DFT results

crystal, system, functional, remark, result
(101) face of α-cristobalite (SiO2) bearing 4.9 single silanols (≡Si–OH) per square nanometre, "reaction Sn-O-H* + SiH3(NiPr2) → Sn-O-SiH3* + HNiPr2 (next cycle's ligand exchange; following O-H* + SnCl4 → O-SnCl3* + HCl and then O-SnCl3* + H2O → O-SnCl2(OH)* + HCl and then O-SnCl2(OH)* + H2O → O-SnCl(OH)2* + HCl and then O-SnCl(OH)2* + H2O → O-Sn(OH)3* + HCl; the grafted Sn is bonded to one O and one OH of the surface), periodic cell with a 1.63 nm² cross section", RPBE//r²SCAN+rVV10, not checked against measurements; the starting surface has a lower form, "adsorption energy before reaction (negative if bound) 0.36 eV; reaction energy (from the separated reactants to the separated products, at the best site found) -0.71 eV"
"bare silicon (111) surface, 2×2 adatom–rest-atom reconstruction", "etch step PF3(g) → F (on 1 Si) + PF2 (on 1 Si), with the surface's Si-Si and Si-Si parted, and Si-Si formed (PF3 breaking its P-F bond), lateral cell area of 1.54 nm²", r²SCAN+rVV10, not checked against measurements, "adsorption energy before reaction (negative if bound) -0.35 eV; reaction energy (from the separated reactants to the product) -1.82 eV; energy of the same dissociation (from the separated reactants to its lowest product found, which may be bonded otherwise than in the equation) -2.08 eV"